Simulation summary

ZrPtSe4, freestanding sheet by PBE0@PBE → ionization energy 6.27 eV
As2SeS2, freestanding sheet by DFT (r2SCAN) → ionization energy 5.96 eV
ScGeBiTe4 (R3m), freestanding sheet, layer number N = 1 by HSEsol (remark: doubtful) → ionization energy 6.12 eV
Bi2O2Se (I4/mmm), (101) surface, 7.4 Å film by DFT (r2SCAN) → ionization energy 4.90 eV; vs expt.: Bi2O2Se (I4/mmm): ionisation energy = 5.1 eV (n-type, valence band level)
gallium arsenide, (110) slab, thickness t = 10.1 Å by DFT (r2SCAN) → ionization energy 5.16 eV; vs expt.: ionisation energy = 5.47 eV (single crystal, (110) face, cleaved surface, photoelectric yield spectra)
stishovite (silica), (110) slab, thickness t = 9.0 Å by RPBE → ionization energy 7.61 eV; vs expt.: SiO2 (amorphous): ionisation energy = 9.4 eV
ordered PtS0.5SeTe0.5 (P3m1), freestanding sheet, layer number N = 1 by PW91 (remark: doubtful) → ionization energy 5.11 eV
wurtzite AlP (P63mc), (10-10) surface, 16.7 Å film by hybrid DFT (HSE06) → ionization energy 6.15 eV